First-principles data

compound & symmetry & case & method & cell length a [Å] & unit cell dimension c [Å] & volumetric mass density [g/cm^3] & mean nearest-neighbour distance [Å] & shortest bond length from Zr to its first coordination sphere [Å] & maximum first-shell Zr–neighbour separation r_max [Å] \\
\hline
Li2ZrMoO4 & P-6m2 & +1.5% biaxial strain in the (0001) plane & DFT-PBEsol & 2.977 & 10.43 & 5.499 & 2.071 & 2.208 & 2.208 \\